RuPtCoNi2Al3 (R3m), 1 + 1 superlattice
functional: r²SCAN
computed band-gap energy: 0.00 eV

Cu2AlFeS4 (I-4)
functional: SevenNet-l3i5 (machine-learned potential)
E_f: -0.57 eV atom⁻¹

Ag4InGa (C2/m), 2 + 2 superlattice
functional: mBEEF
remark: doubtful: the k-mesh, or the interpolation on it, may be too coarse
electronic density of states near the Fermi level (within about 0.4 eV): 0.280 states/eV per atom

Ta3Fe (Cmcm)
functional: PBEsol
electronic density of states near the Fermi level (within about 0.4 eV): 0.819 states/eV per atom

CaLaCu2Si2Ge2 (Cm), (2,2) superlattice
functional: HISS
electronic density of states near the Fermi level (within about 0.4 eV): 0.219 states/eV per atom

Ta2Mo2CoIrRh2 (Pmmm), (2,2) superlattice
functional: r²SCAN
electronic density of states near the Fermi level (within about 0.4 eV): 0.792 states/eV per atom

PbO (Pmn21)
functional: GLLB-SC
hole effective mass mh* harmonically averaged over directions: 2.198 m_0

ordered AgBr0.5I0.5, 2D form, bilayer, one layer rotated by 180°, I directly above Ag
functional: PET-MAD-S 1.6+D3(BJ) (machine-learned potential)
interlayer binding energy Eb of the two sheets: 0.237 J m⁻²

NbAl (P4/mmm)
functional: r2SCAN+SOC
mean atomic volume: 16.7 Å3/atom

PtAuNiGa (P4/mmm), (2,2) superlattice
functional: HSE06
computed band-gap energy: 0.00 eV

ThPbS3 (P21/m)
functional: HSE06
ρ: 6.948 g/cc
mean nearest-neighbour distance: 2.806 Å
length of lattice vector a: 8.115 Å
lattice constant b: 4.006 Å
lattice parameter c: 8.574 Å
conventional unit cell angle β: 113.3 degrees

Cr2B3 (Cmcm)
functional: r²SCAN
remark: doubtful: it includes the strain energy of another functional's geometry
E_f: -0.31 eV atom⁻¹

VSeS (P-3m1), (2,2) superlattice
functional: MS1
computed band-gap energy: 0.00 eV

SrAgBiS3 (P21/m)
functional: PBEsol
mean atomic volume: 23.9 Å3/atom

MgPb2SnS4 (C2/m)
functional: r²SCAN
E_f: -0.81 eV atom⁻¹

AlNbO4 (Fd-3m)
functional: PET-MAD-S 1.6 (machine-learned potential)
compression modulus: 188 GPa